First-principles data

Within DFT (r2SCAN), LaYIn₂O₆ (P3m1) (at 9 GPa) is found to have an orientationally averaged effective hole mass (harmonic average) of 3.802 m₀.